A neutral Si-on-Co antisite in LaIrCoSi2 (space group I-4m2) (25-atom cell, from the pure elements) was studied in r²SCAN-L (remark: doubtful: it includes the strain energy of another functional's geometry), where its energy of formation equals 1.54 eV.
a Mg₅La₆Ag(010) slab (space group Cmmm, orthorhombic) (16.5-Å-thick slab) was studied in r²SCAN+SOC, where its calculated energy gap equals 0.00 eV.
A neutral Pd-on-Te antisite (site 1 of 2) in SrPdTe (space group P-6m2) (36-atom cell) was studied in HSE06 hybrid DFT, where its DOS near E_F (about ±0.4 eV) equals 0.060 states/eV per atom.
Within HSEsol, CrTiTaC₃ (space group Cm, monoclinic) is found to have a DOS near E_F (about ±0.4 eV) of 0.110 states/eV per atom and a largest on-site spin moment of 2.034 Bohr magnetons.
MoNi₅ (space group P6̄2m, hexagonal) was studied in HSE06 hybrid DFT, where its calculated energy gap equals 0.00 eV.
Si incorporated on the Ge sublattice (site 2 of 2) in KNaAl₂Ge₂ (space group P4mm, tetragonal) (dopant: Si, 6.25%) was studied in r2SCAN meta-GGA, where its a-axis lattice constant equals 4.189 angstrom, its c-axis length equals 8.111 angstrom, its average of the 4 shortest interatomic distances from the doping site equals 2.554 angstrom and its change in cell volume per atom equals -0.198 %.
Within HISS, a neutral Se vacancy (next to 3 Ga) in a sheet of InGa3Se3S (48-atom cell) (remark: doubtful) is found to have a CBM depth below vacuum of 4.35 eV.
Within GGA-PBEsol, TaNb₃Pt₅ (space group Imm2, orthorhombic) is found to have a DOS near E_F (about ±0.4 eV) of 0.907 states/eV per atom and an energy relative to the composition-weighted average of Ta₄Pt₅ and Nb₄Pt₅ in their I4/mmm forms of -1.993 meV per atom.
ScBiTe₃ (space group R3m, rhombohedral) was studied in rev-vdW-DF2 (remark: doubtful: it includes the strain energy of another functional's geometry), where its E_f equals -0.71 eV per atom.
Si substituting for Ga in ScAuGa (space group P-6m2) (1 in 12) was studied in r2SCAN meta-GGA, where its a-axis lattice constant equals 4.393 angstrom, its c-axis length equals 6.544 angstrom, its average of the 10 shortest interatomic distances from the doping site equals 2.854 angstrom and its change in cell volume per atom equals -0.360 %.
Hf₄TaSe₁₀ (space group P3̄m1, trigonal) was studied in rVV10, where its DOS near E_F (about ±0.4 eV) equals 0.242 states/eV per atom.
GeSi₅ (space group P2/c, monoclinic) was studied in r²SCAN+rVV10, where its E_f equals 0.00 eV per atom.
S incorporated on the P sublattice (site 2 of 3) in In₅GaP₆ (space group P1, triclinic) (1/18 substitution) was studied in vdW-DF2 (remark: doubtful: it includes the strain energy of another functional's geometry), where its substitution energy E_sub equals -0.35 eV.
A neutral Nb antisite on the Pd site (site 5 of 5) in NbPd₁₄Al (space group P4/mmm, tetragonal) (32-atom simulation cell) was studied in GGA-PBEsol, where its DOS near E_F (about ±0.4 eV) equals 0.778 states/eV per atom.
Within GGA-PBEsol, Ga₃AlSeTe₅ (space group Cm, monoclinic) is found to have a directional harmonic mean hole mass ⟨1/m_h*⟩⁻¹ of 0.569 m₀, a Voigt–Reuss–Hill shear modulus of 17.12 GPa, an isotropic Young's modulus in the Voigt–Reuss–Hill (VRH) scheme of 42.23 GPa, a ν_VRH of 0.233 and a longitudinal sound velocity v_l (polycrystalline) of 3.052 km s⁻¹.
Within DFT-LDA, AlAsO₄ (space group P2₁, monoclinic) (remark: doubtful) is found to have a directional harmonic mean hole mass ⟨1/m_h*⟩⁻¹ of 3.421 m₀.
The (10-10) surface of Ti3Pd3Ge2Si (space group P-62m) (17.0 Å film) was studied in HSE06 hybrid DFT, where its calculated energy gap equals 0.00 eV.
Within HSEsol+SOC, a sheet of BiSe₂ (space group C2/m, monoclinic) (1 ML) is found to have a CBM depth below vacuum of 4.47 eV.
MoSTe (space group Imm2, orthorhombic) was studied in DFT-LDA, where its calculated smallest direct gap equals 1.091 eV.
Within WC, W substituting for Co in Co (space group Fm-3m) (1 in 27) is found to have a DOS near E_F (about ±0.4 eV) of 1.263 states/eV per atom, a spin polarization near E_F of -54.35 % and a largest on-site spin moment of 1.633 Bohr magnetons.
Within r2SCAN meta-GGA, a sheet of AsP is found to have a CBM depth below vacuum of 3.96 eV.
The neutral N interstitial in Ti₅O (space group C2/c, monoclinic) (36-atom simulation cell) was studied in BEEF-vdW, where its DOS near E_F (about ±0.4 eV) equals 0.859 states/eV per atom.
Within MACE-MPA-0 (machine-learned potential), CrNi₄ (space group I4/m, tetragonal) is found to have an E_f of 0.00 eV per atom.
a RbScO₂(110) slab (space group I4̄2d, tetragonal) (10.5-Å-thick slab) was studied in HISS, where its calculated smallest direct gap equals 4.590 eV.